Simulation summary

Crystal  Space group  System  Functional  Remark  PL band width W(0 K) for hole capture by the -2 state [eV]
monoclinic HfO2  P21/c  C on O's site next to La on Hf's site, on the O site with 4 Hf neighbours at a mean 2.20 Å, net spin 0 μB at charge -1 and 1 μB at charge -2, in a metastable form at charge -2  r²SCAN  a lower electronic state was found; the host also self-traps holes; such values missed their lab check  0.42